{"compound": "low-density a-InGaZnO4 (ρ = 4.75 g/cm³)", "system": "O atom (bonded to 2 In and 1 Ga; 3.12 Å from the defect) at an O vacancy (charge 0; the missing O was bonded to 1 In, 1 Ga and 1 Zn; nearest metals In at 1.7 Å, Ga at 1.7 Å, Zn at 2.4 Å, Ga at 3.0 Å and Zn at 3.7 Å)", "method": "DFT (r2SCAN)", "remark": "not checked against measurements; a learned potential made the glass; with the core hole its sign may differ", "initial-state O 1s binding energy relative to the average for oxygen in the defect-free film [eV]": -0.13, "ΔE_B(O 1s, initial state) with respect to the same site in the defect-free cell [eV]": -0.01}